{"compound": "tetragonal HfO2", "system": "(101) facet, 5.8 Å thick film", "method": "SevenNet-l3i5 (machine-learned potential)", "surface energy [J/m^2]": 1.0}